Relaxed structures from a DFT study of Ti on Ga's site at the Ga core of the 30° Shockley partial in GaAs (F-43m)

They can include metastable forms and reference structures, such as a clean host or a free molecule. Learned potentials proposed many of the starting structures, and made any amorphous part.

The defect in the perfect supercell (As288Ga287Ti, net moment 1 μB), relaxed in r2SCAN:
576
Lattice="20.8284 -19.6372 0 20.8284 19.6372 0 0 0 16.0337" pbc="T T T"
As 20.828 -17.183 0
Ga 23.142 -16.365 0
As 16.199 -13.909 0
As 23.142 -13.91 0
Ga 18.514 -13.091 0
Ga 25.456 -13.092 0.001
As 11.571 -10.636 0
As 18.513 -10.637 0
As 25.455 -10.637 0
Ga 13.886 -9.818 0
Ga 20.827 -9.819 0
Ga 27.769 -9.817 0.002
As 13.885 -7.364 0
As 20.825 -7.365 0
As 27.747 -7.363 0.009
Ga 9.258 -6.545 0
Ga 16.199 -6.546 0
Ga 23.139 -6.546 0.001
Ga 30.054 -6.544 0.009
As 9.257 -4.09 0
As 16.199 -4.091 0
As 23.141 -4.091 0
As 30.078 -4.086 0.003
As 37.028 -4.096 0
Ga 4.629 -3.272 0
Ga 11.571 -3.272 0
Ga 18.514 -3.274 0
Ga 25.455 -3.272 0.001
Ga 32.387 -3.244 0.008
As 4.629 -0.818 0
As 11.571 -0.818 0
As 18.514 -0.82 0
As 25.456 -0.818 0
As 32.39 -0.797 0.009
As 39.343 -0.819 0
Ga 0 0 0
Ga 6.943 0 0
Ga 13.886 -0.001 0
Ga 20.828 -0.001 0
Ga 27.77 0.002 0.001
Ga 34.712 0.002 0.002
As 6.943 2.455 0
As 13.886 2.454 0
As 20.829 2.453 0
As 27.77 2.456 0
As 34.713 2.456 0
Ga 9.257 3.273 0
Ga 16.201 3.269 0
Ga 23.143 3.272 0
Ga 30.084 3.277 0.001
Ga 37.028 3.274 0.001
As 9.258 5.727 0
As 16.203 5.722 0
As 23.144 5.727 0
As 30.085 5.73 0
Ga 11.572 6.547 -0.001
Ga 18.516 6.543 0
Ga 25.458 6.546 0
Ga 32.4 6.547 0
As 11.576 9.002 0
As 18.519 8.997 0
As 25.458 9.001 0
Ga 13.903 9.796 0.016
Ga 20.832 9.818 0
Ga 27.772 9.82 0
As 13.925 12.245 0.032
As 20.835 12.272 0.001
As 27.773 12.274 0
Ga 16.227 13.083 0.016
Ga 23.147 13.092 0
As 23.144 15.546 0
Ga 18.513 16.363 -0.001
Ga 19.671 -16.365 2.004
As 19.67 -13.91 2.004
As 26.614 -13.909 2.004
Ga 15.042 -13.091 2.005
Ga 21.985 -13.092 2.005
As 15.042 -10.636 2.004
As 21.984 -10.638 2.005
As 28.929 -10.636 2.004
Ga 10.415 -9.818 2.004
Ga 17.356 -9.819 2.004
Ga 24.298 -9.819 2.005
As 10.415 -7.363 2.004
As 17.355 -7.364 2.004
As 24.29 -7.365 2.008
As 31.241 -7.363 2
Ga 12.728 -6.545 2.004
Ga 19.669 -6.546 2.005
Ga 26.6 -6.544 2.013
Ga 33.559 -6.547 2.012
As 5.786 -4.09 2.004
As 12.728 -4.091 2.004
As 19.67 -4.092 2.004
As 26.61 -4.089 2.007
As 33.555 -4.09 2
Ga 8.1 -3.272 2.004
Ga 15.042 -3.273 2.004
Ga 21.984 -3.273 2.005
Ga 28.924 -3.27 2.007
Ga 35.87 -3.274 2.003
As 1.157 -0.818 2.004
As 8.1 -0.818 2.004
As 15.043 -0.819 2.004
As 21.985 -0.819 2.004
As 28.925 -0.815 2.007
As 35.87 -0.819 2.004
Ga 3.472 0 2.004
Ga 10.414 0 2.004
Ga 17.357 -0.002 2.004
Ga 24.299 0 2.004
Ga 31.236 0.012 2.013
Ga 38.185 0 2.004
As 3.471 2.455 2.004
As 10.414 2.454 2.004
As 17.358 2.452 2.004
As 24.3 2.454 2.004
As 31.239 2.464 2.008
As 38.185 2.454 2.004
Ga 5.786 3.273 2.004
Ga 12.729 3.272 2.004
Ga 19.672 3.271 2.004
Ga 26.614 3.274 2.005
Ga 33.556 3.275 2.005
As 12.73 5.726 2.004
As 19.674 5.725 2.004
As 26.615 5.728 2.004
As 33.557 5.729 2.005
Ga 8.1 6.546 2.004
Ga 15.049 6.531 2.01
Ga 21.987 6.545 2.004
Ga 28.928 6.548 2.005
As 15.055 8.98 2.016
As 21.988 8.999 2.004
As 28.929 9.002 2.004
Ga 10.415 9.819 2.003
Ga 17.365 9.813 2.006
Ga 24.302 9.819 2.004
As 17.38 12.268 2.016
As 24.303 12.274 2.005
Ga 19.687 13.091 2.01
Ga 26.616 13.093 2.004
As 19.673 15.546 2.004
Ga 21.987 16.365 2.004
As 20.828 -17.183 4.008
Ga 23.142 -16.364 4.008
As 16.199 -13.91 4.009
As 23.142 -13.91 4.009
Ga 18.513 -13.092 4.008
Ga 25.457 -13.091 4.008
As 11.571 -10.636 4.008
As 18.513 -10.637 4.009
As 25.457 -10.637 4.009
Ga 13.885 -9.818 4.008
Ga 20.827 -9.819 4.009
Ga 27.771 -9.818 4.008
As 13.885 -7.364 4.008
As 20.824 -7.365 4.01
As 27.77 -7.363 4.009
Ga 9.259 -6.545 4.008
Ga 16.198 -6.546 4.008
Ga 23.137 -6.546 4.011
Ga 30.086 -6.546 4.007
As 9.257 -4.09 4.008
As 16.199 -4.091 4.008
As 23.14 -4.091 4.009
As 30.085 -4.091 4.008
As 37.029 -4.092 4.008
Ga 4.629 -3.272 4.008
Ga 11.571 -3.272 4.008
Ga 18.513 -3.275 4.008
Ga 25.454 -3.272 4.01
Ga 32.4 -3.274 4.007
As 4.629 -0.818 4.008
As 11.571 -0.818 4.008
As 18.514 -0.821 4.008
As 25.455 -0.817 4.009
As 32.398 -0.818 4.009
As 39.342 -0.819 4.008
Ga 0 0 4.008
Ga 6.943 0.001 4.008
Ga 13.886 -0.001 4.008
Ga 20.828 -0.001 4.008
Ga 27.768 0.002 4.01
Ga 34.713 0 4.008
As 6.943 2.455 4.008
As 13.886 2.454 4.008
As 20.829 2.453 4.008
As 27.77 2.456 4.009
As 34.713 2.455 4.009
Ga 9.257 3.273 4.008
Ga 16.202 3.266 4.01
Ga 23.143 3.272 4.008
Ga 30.083 3.278 4.011
Ga 37.028 3.273 4.008
As 9.258 5.728 4.008
As 16.205 5.719 4.013
As 23.144 5.727 4.008
As 30.084 5.732 4.01
Ga 11.572 6.545 4.008
Ga 18.518 6.542 4.01
Ga 25.458 6.546 4.008
Ga 32.399 6.547 4.009
As 11.572 9 4.008
As 18.52 8.996 4.011
As 25.459 9.001 4.008
Ga 13.888 9.814 4.008
Ga 20.833 9.817 4.01
Ga 27.772 9.821 4.008
As 13.889 12.271 4.013
As 20.838 12.272 4.013
As 27.773 12.275 4.008
Ga 16.204 13.091 4.008
Ga 23.15 13.092 4.01
As 23.144 15.547 4.008
Ga 18.515 16.364 4.008
Ga 19.671 -16.364 6.013
As 19.671 -13.91 6.013
As 26.614 -13.909 6.013
Ga 15.042 -13.091 6.013
Ga 21.985 -13.092 6.013
As 15.042 -10.637 6.013
As 21.985 -10.637 6.013
As 28.929 -10.636 6.013
Ga 10.415 -9.817 6.013
Ga 17.356 -9.819 6.013
Ga 24.299 -9.819 6.013
As 10.415 -7.363 6.013
As 17.354 -7.364 6.013
As 24.299 -7.364 6.013
As 31.242 -7.364 6.013
Ga 12.728 -6.545 6.013
Ga 19.667 -6.546 6.013
Ga 26.613 -6.545 6.013
Ga 33.556 -6.545 6.013
As 5.787 -4.09 6.013
As 12.728 -4.091 6.013
As 19.669 -4.092 6.013
As 26.613 -4.091 6.013
As 33.556 -4.091 6.013
Ga 8.101 -3.272 6.013
Ga 15.042 -3.273 6.013
Ga 21.983 -3.273 6.013
Ga 28.928 -3.273 6.013
Ga 35.871 -3.274 6.013
As 1.157 -0.818 6.013
As 8.1 -0.818 6.013
As 15.043 -0.819 6.013
As 21.984 -0.819 6.013
As 28.927 -0.818 6.013
As 35.87 -0.819 6.013
Ga 3.471 0 6.013
Ga 10.414 0.001 6.013
Ga 17.358 -0.005 6.013
Ga 24.297 0.001 6.013
Ga 31.241 0 6.013
Ga 38.185 0 6.013
As 17.36 2.448 6.013
As 3.471 2.455 6.013
As 10.415 2.455 6.013
As 24.299 2.455 6.013
As 31.241 2.455 6.013
As 38.185 2.454 6.013
Ga 5.786 3.273 6.013
Ga 12.729 3.272 6.013
Ga 19.673 3.27 6.013
Ga 26.613 3.275 6.013
Ga 33.556 3.273 6.013
As 12.73 5.727 6.013
As 19.675 5.724 6.013
As 26.614 5.729 6.013
As 33.556 5.728 6.013
Ga 8.1 6.546 6.013
Ga 15.045 6.543 6.013
Ga 21.989 6.544 6.013
Ga 28.927 6.55 6.013
As 15.045 8.998 6.013
As 21.991 8.998 6.013
As 28.928 9.004 6.013
Ga 10.415 9.819 6.013
Ga 17.36 9.817 6.013
Ga 24.303 9.819 6.013
As 17.36 12.272 6.013
As 24.307 12.273 6.013
Ga 19.675 13.091 6.013
Ga 26.619 13.093 6.013
As 19.672 15.546 6.013
Ga 21.986 16.364 6.013
As 20.828 -17.183 8.017
Ga 23.142 -16.364 8.017
As 16.199 -13.91 8.017
As 23.142 -13.91 8.017
Ga 18.513 -13.092 8.017
Ga 25.457 -13.091 8.017
As 11.571 -10.636 8.017
As 18.513 -10.637 8.017
As 25.457 -10.637 8.017
Ga 13.885 -9.818 8.017
Ga 20.827 -9.819 8.016
Ga 27.771 -9.818 8.017
As 13.885 -7.364 8.017
As 20.824 -7.365 8.015
As 27.77 -7.363 8.017
Ga 9.259 -6.545 8.017
Ga 16.198 -6.546 8.017
Ga 23.137 -6.546 8.014
Ga 30.086 -6.546 8.019
As 9.257 -4.09 8.017
As 16.199 -4.092 8.017
As 23.14 -4.091 8.016
As 30.085 -4.091 8.017
As 37.029 -4.092 8.018
Ga 4.629 -3.272 8.017
Ga 11.571 -3.272 8.017
Ga 18.513 -3.275 8.017
Ga 25.454 -3.272 8.015
Ga 32.4 -3.274 8.018
As 4.629 -0.818 8.017
As 11.571 -0.818 8.017
As 18.514 -0.821 8.017
As 25.455 -0.817 8.016
As 32.398 -0.818 8.017
As 39.342 -0.819 8.017
Ga 0 0 8.017
Ga 6.943 0.001 8.017
Ga 13.886 -0.001 8.017
Ga 20.828 -0.001 8.017
Ga 27.768 0.002 8.015
Ga 34.713 0 8.017
As 6.943 2.455 8.017
As 13.886 2.454 8.017
As 20.829 2.453 8.017
As 27.77 2.456 8.016
As 34.713 2.455 8.017
Ga 9.257 3.273 8.017
Ga 16.202 3.266 8.015
Ga 23.143 3.272 8.017
Ga 30.083 3.278 8.014
Ga 37.028 3.273 8.017
As 9.258 5.728 8.017
As 16.205 5.719 8.012
As 23.145 5.727 8.017
As 30.084 5.731 8.015
Ga 11.572 6.545 8.017
Ga 18.518 6.542 8.016
Ga 25.458 6.546 8.017
Ga 32.399 6.547 8.017
As 11.572 9 8.017
As 18.52 8.996 8.014
As 25.459 9.001 8.017
Ga 13.888 9.814 8.017
Ga 20.833 9.817 8.016
Ga 27.772 9.82 8.017
As 13.889 12.271 8.012
As 20.838 12.272 8.012
As 27.774 12.275 8.018
Ga 16.205 13.091 8.017
Ga 23.15 13.092 8.015
As 23.144 15.546 8.017
Ga 18.515 16.364 8.017
Ga 19.671 -16.365 10.021
As 19.67 -13.91 10.021
As 26.614 -13.909 10.021
Ga 15.042 -13.091 10.021
Ga 21.985 -13.092 10.021
As 15.042 -10.636 10.021
As 21.984 -10.638 10.021
As 28.929 -10.636 10.021
Ga 10.415 -9.818 10.021
Ga 17.356 -9.819 10.021
Ga 24.298 -9.819 10.02
As 10.415 -7.363 10.021
As 17.355 -7.364 10.021
As 24.29 -7.365 10.017
As 31.241 -7.363 10.025
Ga 12.728 -6.545 10.021
Ga 19.669 -6.546 10.021
Ga 26.6 -6.543 10.012
Ga 33.559 -6.547 10.013
As 5.786 -4.09 10.021
As 12.728 -4.091 10.021
As 19.67 -4.092 10.021
As 26.61 -4.089 10.018
As 33.555 -4.09 10.025
Ga 8.1 -3.272 10.021
Ga 15.042 -3.273 10.021
Ga 21.984 -3.274 10.021
Ga 28.924 -3.27 10.018
Ga 35.87 -3.274 10.022
As 1.157 -0.818 10.021
As 8.1 -0.818 10.021
As 15.043 -0.819 10.021
As 21.985 -0.819 10.021
As 28.925 -0.815 10.018
As 35.87 -0.819 10.021
Ga 3.472 0 10.021
Ga 10.414 0 10.021
Ga 17.357 -0.002 10.021
Ga 24.299 0 10.021
Ga 31.236 0.012 10.012
Ga 38.184 0 10.021
As 3.471 2.455 10.021
As 10.414 2.454 10.021
As 17.358 2.451 10.021
As 24.3 2.454 10.021
As 31.239 2.463 10.018
As 38.185 2.454 10.021
Ga 5.786 3.273 10.021
Ga 12.729 3.272 10.021
Ga 19.672 3.271 10.021
Ga 26.614 3.274 10.021
Ga 33.556 3.275 10.02
As 12.73 5.726 10.021
As 19.674 5.725 10.021
As 26.615 5.728 10.021
As 33.557 5.729 10.021
Ga 8.1 6.546 10.021
Ga 15.049 6.531 10.016
Ga 21.987 6.545 10.021
Ga 28.928 6.548 10.021
As 15.055 8.981 10.009
As 21.988 8.999 10.021
As 28.929 9.002 10.021
Ga 10.415 9.819 10.022
Ga 17.365 9.813 10.019
Ga 24.302 9.819 10.021
As 17.38 12.268 10.009
As 24.303 12.274 10.021
Ga 19.687 13.091 10.016
Ga 26.616 13.093 10.021
As 19.673 15.546 10.021
Ga 21.987 16.365 10.021
As 20.828 -17.183 12.025
Ga 23.142 -16.364 12.025
As 16.199 -13.909 12.025
As 23.142 -13.91 12.025
Ga 18.514 -13.091 12.025
Ga 25.456 -13.092 12.025
As 11.571 -10.636 12.025
As 18.513 -10.637 12.025
As 25.455 -10.637 12.025
Ga 13.886 -9.818 12.025
Ga 20.827 -9.819 12.025
Ga 27.768 -9.817 12.023
As 13.885 -7.364 12.025
As 20.825 -7.365 12.025
As 27.747 -7.363 12.017
Ga 9.258 -6.545 12.025
Ga 16.199 -6.546 12.025
Ga 23.139 -6.546 12.024
Ga 30.054 -6.544 12.017
As 9.257 -4.09 12.025
As 16.199 -4.091 12.025
As 23.141 -4.091 12.025
As 30.078 -4.086 12.021
As 37.028 -4.096 12.025
Ga 4.629 -3.272 12.025
Ga 11.571 -3.272 12.025
Ga 18.514 -3.274 12.025
Ga 25.454 -3.272 12.024
Ga 32.388 -3.244 12.017
As 4.629 -0.818 12.025
As 11.571 -0.818 12.025
As 18.514 -0.82 12.025
As 25.456 -0.818 12.025
As 32.39 -0.796 12.016
As 39.343 -0.819 12.025
Ga 0 0 12.025
Ga 6.943 0 12.025
Ga 13.886 -0.001 12.025
Ga 20.828 -0.001 12.025
Ga 27.77 0.002 12.024
Ga 34.711 0.002 12.023
As 6.943 2.455 12.025
As 13.886 2.454 12.025
As 20.829 2.453 12.025
As 27.77 2.456 12.025
As 34.713 2.456 12.025
Ga 9.257 3.273 12.025
Ga 16.201 3.269 12.025
Ga 23.143 3.272 12.025
Ga 30.084 3.277 12.024
Ga 37.028 3.274 12.025
As 9.258 5.727 12.025
As 16.203 5.722 12.025
As 23.144 5.727 12.025
As 30.085 5.73 12.025
Ga 11.572 6.547 12.026
Ga 18.516 6.543 12.025
Ga 25.458 6.546 12.025
Ga 32.4 6.547 12.025
As 11.576 9.002 12.025
As 18.519 8.997 12.025
As 25.458 9.001 12.025
Ga 13.902 9.796 12.009
Ga 20.832 9.818 12.025
Ga 27.772 9.82 12.025
As 13.925 12.246 11.994
As 20.835 12.272 12.025
As 27.773 12.274 12.025
Ga 16.227 13.083 12.009
Ga 23.147 13.092 12.025
As 23.143 15.546 12.025
Ga 18.513 16.363 12.026
Ga 19.672 -16.364 14.03
As 19.671 -13.909 14.03
As 26.612 -13.911 14.03
Ga 15.042 -13.091 14.03
Ga 21.985 -13.092 14.03
As 15.042 -10.636 14.03
As 21.984 -10.637 14.03
As 28.922 -10.641 14.03
Ga 10.415 -9.818 14.03
Ga 17.356 -9.819 14.03
Ga 24.298 -9.819 14.03
As 10.415 -7.363 14.03
As 17.356 -7.364 14.029
As 24.294 -7.364 14.03
As 31.185 -7.364 14.03
Ga 12.729 -6.545 14.03
Ga 19.669 -6.546 14.03
Ga 26.605 -6.543 14.03
Ti 33.557 -6.545 14.03
As 5.786 -4.09 14.029
As 12.728 -4.091 14.029
As 19.67 -4.092 14.029
As 26.611 -4.089 14.03
As 33.537 -4.037 14.029
Ga 8.1 -3.272 14.03
Ga 15.042 -3.273 14.03
Ga 21.984 -3.273 14.03
Ga 28.925 -3.271 14.029
Ga 35.875 -3.264 14.03
As 1.157 -0.818 14.03
As 8.1 -0.818 14.03
As 15.043 -0.819 14.029
As 21.985 -0.819 14.029
As 28.925 -0.816 14.03
As 35.872 -0.811 14.029
Ga 3.471 0 14.03
Ga 10.414 0 14.03
Ga 17.358 -0.002 14.03
Ga 24.299 0 14.029
Ga 31.237 0.007 14.029
Ga 38.188 0.003 14.03
As 3.471 2.454 14.03
As 10.415 2.455 14.029
As 17.359 2.451 14.029
As 24.3 2.454 14.029
As 31.24 2.46 14.03
As 38.185 2.457 14.03
Ga 5.785 3.272 14.03
Ga 12.729 3.273 14.03
Ga 19.672 3.271 14.029
Ga 26.614 3.274 14.03
Ga 33.556 3.274 14.03
As 12.729 5.727 14.029
As 19.673 5.725 14.029
As 26.614 5.728 14.03
As 33.556 5.729 14.03
Ga 8.098 6.542 14.03
Ga 15.046 6.54 14.03
Ga 21.987 6.545 14.03
Ga 28.928 6.548 14.03
As 15.049 8.992 14.029
As 21.988 8.999 14.029
As 28.929 9.002 14.029
Ga 10.407 9.812 14.03
Ga 17.361 9.816 14.03
Ga 24.302 9.819 14.03
As 17.367 12.271 14.029
As 24.303 12.273 14.03
Ga 19.678 13.091 14.03
Ga 26.616 13.092 14.03
As 19.672 15.545 14.029
Ga 21.985 16.364 14.03
